First-principles data

When a Hf atom (bonded to 4 O at 1.95 to 2.06 Å and 1 Cl at 2.35 Å; bonded to the added Cl; 3.5 Å into the amorphous HfO2 from the electrode's outer plane) at Cl on O's site (2.4 Å into the amorphous HfO2 from the electrode's outer plane) in a stack of HfO₂/SiO₂ (both amorphous) between (001)-oriented TiN electrodes with O added at an areal density of 1.7 nm⁻² is calculated with r2SCAN (remark: one small model of the interface; the stack has a lower, rebuilt form; includes a wider rearrangement of the stack), the Bader atomic charge QB(Hf) in the electronic ground state is 2.58 e and the electron accumulation on the atom upon its core ionization, counted over bands within approx. 1 eV of the Fermi level is 0.70.

When gallium on the hafnium site near the interface of a-HfO₂ on a-InGa₃Zn₂O₈ (0.5 Å from interface 1 in a-HfO₂, coordinated by 6 O) is calculated with HSE06 (remark: one site in one model), the integrated spin density in charge state 0 is 1 Bohr magnetons, the d(Ga–O), shortest bond of the Ga atom, q = 0 is 1.825 Å, the IAO charge of the Ga atom, charge state 0 is 1.10 e and the largest Hirshfeld-projected spin on any one atom, an O atom, charge state 0 is 0.78 Bohr magnetons.

When an N atom (bonded to 3 Si at 1.72 to 1.84 Å; 5.0 Å from the defect's centre; 2.9 Å into the amorphous Si3N4 from the other interface) at an N vacancy (charge +1; 4.2 Å into the amorphous Si3N4 from the interface) in a stack of Si₃N₄-covered Si(111) is calculated with PBEsol ΔSCF on HSE06 geometries (remark: atoms' shifts narrowly missed their lab check; one small model of the interface; atoms move off their sites), the N 1s binding energy shift relative to the average inside the defect-free amorphous Si₃N₄ is 1.16 eV, the initial-state N 1s CLS vs. the mean line of the defect-free a-Si₃N₄ interior is 1.57 eV and the final-state contribution to the N 1s core-level shift relative to the mean line inside defect-free amorphous Si₃N₄ is -0.41 eV.

We ran r2SCAN on a pair made of the In vacancy and a Sn dopant on an In site in InP (charge -2, atom: P with 1 Sn at 2.49 Å and 2 In at 2.56 Å, 2.3 Å from the defect) and found that its ground-state partial charge on phosphorus from Bader analysis is -0.64 e and its Δq_Bader(P) relative to the pristine bulk is 0.18 e.